DFT results

| formula | system | theory | remark | result |
|---|---|---|---|---|
| the gas-phase silylation TiBr4 + SiH4 → Ti(SiH3)Br3 + HBr | - | CCSD(T)//ωB97X-D3(BJ) | not checked against measurements; its basis overbinds saddles with such heavy atoms, so the barrier is probably too low | ΔH‡(298 K) relative to separated reactants on the singlet surface 195.6 kJ/mol |
| reaction Ta(N(CH3)2)(NH)* → Ta(HN(CH3)2)N* on N-terminated ε-TaN(10-11) | - | RPBE//rev-vdW-DF2 | - | reaction barrier measured from the adsorbed reactant 1.41 eV |
| low-density a-InGaZnO4 model with ρ = 5.53 g·cm⁻³ | O atom (bonded to 2 In and 2 Zn at 1.99 to 2.13 Å), defect-free, quenched sample 1 | r2SCAN with semicore states | such values missed their lab check; a learned potential made the glass | ¹⁷O quadrupole coupling C_Q (eQV_zz/h) 2.41 MHz |
| 6-atom Ta cluster on the Cu(100) surface | lowest form found, unreacted with the surface | PBEsol | the same calculation in r2SCAN+rVV10 missed its lab check; a larger cell may hold a lower, longer shape; rests on an intact structure that is metastable against reacting with the surface | cluster binding energy per atom vs. separated adatoms on the surface (positive = bound) 2.00 eV; energy cost of splitting off one atom as an isolated adatom 2.37 eV; E_f/atom, referenced to the bulk metal 1.68 eV; per-atom atomization energy of the supported cluster, to free atoms and the bare surface 7.25 eV; fragmentation energy into adsorbed clusters of 4 and 2 atoms 2.28 eV; fragmentation energy into adsorbed clusters of 3 and 3 atoms 2.61 eV |